Calculated properties

According to PBEsol, FeAl in Pm3̄m, cubic (under uniaxial tension along [111], all other stress components relaxed) has a true tensile stress (at 1% tensile strain) of 3.59 GPa, a true tensile stress (at 2.5% tensile strain) of 8.39 GPa, a true tensile stress (at 5% tensile strain) of 15.0 GPa, a true tensile stress (at 7.5% tensile strain) of 20.2 GPa, a true tensile stress (at 10% tensile strain) of 24.0 GPa and a true tensile stress (at 12.5% tensile strain) of 26.8 GPa.
At the rev-vdW-DF2//r2SCAN+rVV10 level, the removal of one surface atom as SiCl2(g) on Cl-covered Si(111) at 7.8 Cl atoms/nm², starting from the clean (2×2) reconstruction with adatoms and rest atoms (periodic surface cell, 1.53 nm² in area) (remark: not checked against measurements; a rebuilt layer, which a real surface needn't reach; an upper bound) shows a removal energy (at the easiest site found, with any ligands taken from the surface) of 3.10 eV.
According to rev-vdW-DF2, TaF₅/TaSi₂(101̄2) (Si termination, N(CH₃)₂ precoverage 3.9 nm⁻²) (slab area 1.53 × 10⁻¹⁴ cm² per cell) has a longest Ta-F bond length within the adsorbate of 1.89 Å.
At the LAK on r2SCAN geometries level, a Zn atom (bonded to 4 O; 2.66 Å from the defect) at an O vacancy (charge +2; the missing O was bonded to 1 In, 1 Ga and 1 Zn; nearest metals In at 2.1 Å, Ga at 2.4 Å, Zn at 2.7 Å, Ga at 3.6 Å and Ga at 3.7 Å) in melt-quenched amorphous InGaZnO₄ (quench rate 3 K/ps) (remark: such values missed their lab check; a learned potential made the glass; includes a lasting rearrangement of the glass) shows a quadrupole coupling C_Q of ⁶⁷Zn of 37.5 MHz.
According to PBEsol on r2SCAN geometries, vacancy-mediated migration of vanadium in Mo₃Si in Pm3̄n, cubic (on the Mo sublattice, in a pair with one Mo vacancy) (remark: not checked against measurements) has a solute-vacancy binding energy (positive if they attract) of -0.04 eV.
According to r2SCAN, Be_{B}-C_{B} in h-BN (at the measured lattice, charge 0, Cs symmetry, atom: the defect's C, with 3 N as neighbours) has a single-atom (Einstein) wavenumber (stiffest axis, with all other atoms held) of 1268 cm-1, a single-atom (Einstein) wavenumber (middle axis, with all other atoms held) of 1153 cm-1 and a single-atom (Einstein) wavenumber (softest axis, with all other atoms held) of 694 cm-1.
According to r2SCAN, a regular As–As bond with a single additional N atom, near the Al₂O₃/As-terminated In₀.₅Ga₀.₅As(001) interface (distance from interface 1 1.2 Å, within In₀.₅Ga₀.₅As, upper (001) face ending in As and adjoining Al₂O₃) (remark: one site in one model; not checked against measurements) has a passivation reaction energy (negative if exothermic) exchanging atoms with N2 molecules (Fermi level at mid-gap of In0.5Ga0.5As) of 1.13 eV and a passivation reaction energy (negative if exothermic) from NH3, releasing 3/2 H2 (Fermi level at mid-gap of In0.5Ga0.5As) of 2.12 eV.
At the rev-vdW-DF2//r2SCAN+rVV10 level, the removal of one surface atom as GeCl2(g) on Ge(110), with one H on each top Ge atom, after adsorbing 4.4 HCl per nm² (1.36 nm² cell) (remark: not checked against measurements; a rebuilt layer, which a real surface needn't reach; an upper bound) shows a removal energy (at the easiest site found, with any ligands taken from the surface) of 0.75 eV.
At the optB88-vdW//rev-vdW-DF2 level, SiH₃N(CH₃)₂ on silicon-terminated tetragonal MoSi₂(112) with a pre-existing C₆H₆ coverage of 1.8 per nm² (slab area 1.65 × 10⁻¹⁴ cm² per cell) (remark: the same calculation in rev-vdW-DF2 missed its lab check on clean surfaces; an adsorbed state may be short-lived) shows an adsorption energy (negative if bound) of -0.87 eV.
At the HSE06 level, an O vacancy near the interface of HfO2/SiO2 on Si(001) (model 2) (2.4 Å into the amorphous SiO2 from interface 3, the second interface of SiO2 with HfO2, at a site bonded to 2 Si, Fermi level at the VBM of Si, against O2 molecules) (remark: one site in one model; not checked against measurements) shows a formation energy (charge +2) of 6.81 eV and a formation energy (charge 0) of 5.75 eV.
At the PBEsol level, perovskite-phase BaTiO₃ with Na occupying 1 of the Ba sites and Nb occupying 1 of the Ti sites in 8 formula units (single SQS, zero stress, space group R3m, pseudocubic axes a ≤ b ≤ c) (remark: the same calculation in PBEsol on the r2SCAN+rVV10 structure missed its lab check) shows an optical permittivity along a of 5.94, an optical permittivity along b of 5.94 and an optical permittivity along c of 5.94.
At the r2SCAN+rVV10 on rev-vdW-DF2 geometries level, an ordered monolayer of the thiol C11H25NS (R-SH → RS* + ½ H2, R = 11-aminoundecyl) on bare (110)-oriented tantalum surface (3.72 molecules/nm², 2 per cell) (remark: this kind of calculation missed its lab check; such changes were mostly too negative) shows a change in work function on coating of -2.71 eV.
At the ωB97X-D3(BJ) (ωB97X-V for some structures) level, the vapor-phase conversion of WH(O)Cl₃ and AlH₃ into WH₂(O)Cl₂ and AlH₂Cl by exchange of ligands shows an activation entropy at 298 K and 1 bar (from separated reactants, singlet path) of -129.1 J/(mol K) and a zero-point contribution to the activation enthalpy (from separated reactants, singlet path) of 3.6 kJ/mol.
At the r2SCAN + harmonic transition-state theory level, a single oxygen vacancy near the interface between (100)-oriented orthorhombic HfO₂ and the amorphous SiO₂ beneath it (3.0 Å into the orthorhombic HfO2 from interface 1, total charge +1, reaction: H in the O vacancy → the vacancy + H on a nearby anion) (remark: one path at one site in one model; only H's modes are counted; no tunnelling; not checked against measurements) shows a kinetic isotope effect on the forward rate, hydrogen over deuterium (at 125 °C) of 0.6, a kinetic isotope effect on the forward rate, hydrogen over deuterium (at 400 °C) of 0.9, a kinetic isotope effect on the reverse rate, hydrogen over deuterium (at 125 °C) of 1.7 and a kinetic isotope effect on the reverse rate, hydrogen over deuterium (at 400 °C) of 1.6.
At the r2SCAN level, C-for-O substitution with extra H near the interface of a-SiO₂ capping a-InGaZnO₄ (model 2) (distance from interface 1 into the amorphous SiO₂: 1.7 Å) (remark: one site in one model; includes a wider rearrangement of the stack; an unsure charge correction; the passivant doesn't stay bonded at the defect; a nearby site is lower; a lower state of another sort isn't counted; not checked against measurements) shows a binding energy (positive if bound) relative to a free H atom (Fermi level at the VBM of amorphous InGaZnO4) of 3.32 eV.
At the DD-r2SCAN level, B_{Si}-Kᵢ in low quartz (SiO₂) (minimum-energy configuration at every charge state) (remark: depends on the cell's size; not checked against measurements) shows a lowest principal value of the elastic dipole (positive if it expands the crystal) (charge 0) of -1.3 eV, a middle principal value of the elastic dipole (positive if it expands the crystal) (charge 0) of 5.6 eV and a highest principal value of the elastic dipole (positive if it expands the crystal) (charge 0) of 12.1 eV.